Calculated properties

r2SCAN shifted to the HSE06 gap + SOC run on Fr4KLiGa2F12 (R-3m) finished: optical absorption edge at 1 μm⁻¹ (direct transitions only) = 8.04 eV, calculated energy difference ΔE (absorption onset minus band gap) = 0.13 eV, optical absorption edge at 10 μm⁻¹ (direct transitions only) = 8.87 eV, optical absorption coefficient for vertical transitions at a wavelength of 589 nm = 0.00 per μm, η_max of an ideal 0.5 μm thick solar cell (direct transitions only) = 0.0 %
r2SCAN+U shifted to the HSE06 gap run on Sr3MnHf2O9 (P-3m1) finished: zero-frequency electronic refractive index = 2.09, ε_inf = 4.36, n at 589 nm = 2.15, birefringence Δn at long wavelengths = 0.001, refractive-index anisotropy at 589 nm = 0.002, Abbe no. = 25
r2SCAN+rVV10 run on C11H14Cl2O (P21) finished: bulk modulus divided by modulus of rigidity = 2.86, P-wave velocity VP = 3.37 km s⁻¹, shear sound velocity = 1.64 km s⁻¹, average sound speed v_avg = 1.85 km s⁻¹, characteristic Debye temperature Θ = 260 K, κ_min = 0.83 W/(m K)
r2SCAN+rVV10 run on CsIrP (P4/nmm) finished: interband part of Im ε(ω) at a photon energy of 0.5 eV = 13, interband part of Im ε(ω) at a photon energy of 0.75 eV = 6.6, interband part of Im ε(ω) at a photon energy of 1 eV = 5.8, interband part of Im ε(ω) at a photon energy of 1.25 eV = 5.7, interband part of Im ε(ω) at a photon energy of 1.5 eV = 5.8, interband part of Im ε(ω) at a photon energy of 2 eV = 4.7
r2SCAN+U run on Tb5V2O12 (P-1) finished: closest V–O contact distance = 1.79 Å, closest Tb–O contact distance = 2.28 Å
HSE06 run on BaHfSe2S (P4/mmm) finished: calculated band gap Eg = 1.03 eV
r2SCAN run on BaMg2Ga (Cmcm) finished: absorption cross section per unit volume of a small sphere in water from 400 to 700 nm = 16 μm²/μm³, absorption cross section per unit volume of a small sphere in water from 700 to 1350 nm = 5.5 μm²/μm³
r2SCAN+rVV10 run on NaScIn2Br6 (R3) finished: effective mass of electrons = 4.40 m0
HSE06 run on Cr4O7 (P-1) finished: calculated band gap Eg = 0.33 eV
r2SCAN run on Ti3Ta2Nb2 (C2/m) finished: shortest Nb–Nb distance = 2.74 Å, closest Ta–Nb contact distance = 2.78 Å, closest Ti–Nb contact distance = 2.85 Å, closest Ti–Ta contact distance = 2.85 Å
r2SCAN run on TiV2Ru5B2 (P4/mbm) finished: plasma energy = 2.35 eV, vF,rms = 3.33 ×10⁵ m/s, ρλ = 31.3 ×10⁻¹⁶ Ω m², lowest Drude plasma frequency = 1.33 eV, max. plasma freq. = 3.60 eV, ρλ along the most favorable axis = 13.6 ×10⁻¹⁶ Ω m²
r2SCAN run on Pd2Ag3 (P2_1/m) finished: L* = 82, redness (a*) = 0.00, b* = 4, chroma (C*ab) = 4
r2SCAN+rVV10 run on Ba2YS3 (C2/m) finished: formation energy from the elements = -2.37 eV atom⁻¹
r2SCAN run on RbGdP4O12 (P21/c) finished: calculated band gap Eg = 5.36 eV
r2SCAN+U run on RbKUCl6 (P-31c) finished: average net Bader charge per Rb atom = 0.90 e, average net Bader charge per K atom = 0.88 e, average net Bader charge per U atom = 2.45 e, average net Bader charge per Cl atom = -0.70 e
r2SCAN+rVV10 run on AgHgSe (C2/m) finished: closest Ag–Se contact distance = 2.52 Å, closest Hg–Se contact distance = 2.56 Å
r2SCAN run on FeCo5 (P4/mmm) finished: absorption cross section per unit volume of a small sphere in water from 400 to 700 nm = 14 μm²/μm³, absorption cross section per unit volume of a small sphere in water from 700 to 1350 nm = 4.5 μm²/μm³
r2SCAN run on Sr2Cu4AuSb3 (P-4m2) finished: mean atomic volume = 21.6 Å³ per atom
r2SCAN+rVV10 run on La4FeBi2 (I4/mmm) finished: compression modulus = 54 GPa
r2SCAN+U run on Cr8O21 (P-1) finished: elastic stiffness C11 = 69.1 GPa, elastic stiffness C12 = 21.1 GPa, elastic stiffness C13 = 18.6 GPa, elastic stiffness C22 = 118 GPa, elastic stiffness C23 = 6.9 GPa, elastic stiffness C33 = 30.8 GPa
r2SCAN run on Gd3BiRu4O14 (R-3m) finished: magnitude of the Gd spin magnetic moment with spin-orbit coupling = 6.80 μ_B, magnitude of the Ru spin magnetic moment with spin-orbit coupling = 1.12 μ_B
r2SCAN run on W2Rh4Pt3 (C2/m) finished: L* = 85, redness (a*) = 1, b* = 1, chroma (C*ab) = 1
HSE06 run on CuZn2F6 (P4_2/mnm) finished: max abs(m) in Cu atomic spheres = 0.84 μ_B
r2SCAN run on Sc4Rh2CuAu (R-3m) finished: formation energy from the elements = -0.78 eV atom⁻¹
r2SCAN run on K2In2B2P4O16(OH)2 (P-1) finished: electric field gradient Vzz at K = -1.26 ×10²¹ V/m², η of the EFG at K = 0.90, abs(CQ) for K = 1.83 MHz, highest K NQR frequency = 1.03 MHz, electric field gradient Vzz at In = 1.55 ×10²¹ V/m², η of the EFG at In = 0.66
r2SCAN run on ZrZnGe2 (P4/nmm) finished: Fermi-level DOS projected onto Zr 4d orbitals (per eV per Zr atom) = 0.21, Fermi-level DOS projected onto Zn 3d orbitals (per eV per Zn atom) = 0.005, Fermi-level DOS projected onto Ge 4s orbitals (per eV per Ge atom) = 0.020, Fermi-level DOS projected onto Ge 4p orbitals (per eV per Ge atom) = 0.12
r2SCAN run on YRhIr2B2 (Cmmm) finished: absorption cross section per unit volume of a small sphere in water from 400 to 700 nm = 16 μm²/μm³, absorption cross section per unit volume of a small sphere in water from 700 to 1350 nm = 4.2 μm²/μm³
r2SCAN run on Ni4ZnB (Immm) finished: electron occupation of the 3d subshell per nickel atom = 8.9, centroid of the occupied Ni 3d PDOS (EF = 0) = -1.98 eV, electron occupation of the 3d subshell per zinc atom = 10, centroid of the occupied Zn 3d PDOS (EF = 0) = -7.20 eV, electron occupation of the 2p subshell per boron atom = 2.8, centroid of the occupied B 2p PDOS (EF = 0) = -5.61 eV
r2SCAN+U run on Bi2FeSnO6 (P2_1/c) finished: electric field gradient Vzz at Sn = 3.46 ×10²¹ V/m², η of the EFG at Sn = 0.47
r2SCAN + SOC run on Cs2UAs2S6 (C2/m) finished: hole-band spin splitting = 0.00 meV, VB spin-splitting coefficient α = 0.00 eV Å, SOC-induced conduction-band spin splitting = 0.00 meV, conduction-band spin-splitting coefficient α = 0.00 eV Å
r2SCAN run on CuInTiSe3 (Cmcm) finished: absorption cross section per unit volume of a small sphere in water from 400 to 700 nm = 15 μm²/μm³, absorption cross section per unit volume of a small sphere in water from 700 to 1350 nm = 4.1 μm²/μm³
HSE06 run on Rb3AgBe2F8 (P-3m1) finished: calculated direct band gap = 5.91 eV, calculated E_gap with SO coupling = 5.82 eV